Computed values

Within r²SCAN on HSE06 geometries, selenium at the oxygen position in monoclinic hafnium oxide (charge -1, spin 1/2, on the O site with 3 Hf at a mean 2.08 Å, about C1 symmetry, nucleus: Hf with 6 O at 2.13 to 2.25 Å and 1 Se at 2.47 Å, with the most spin) (remark: hardly checked against measurements for such a metal; the orbital term is left out, and may be large; the isotropic part lacks core polarization) is found to have an A_iso(¹⁷⁷Hf) of -26.4 MHz and a dipolar ¹⁷⁷Hf hyperfine coupling constant T (A∥ = a_iso + 2T) of -4.75 MHz.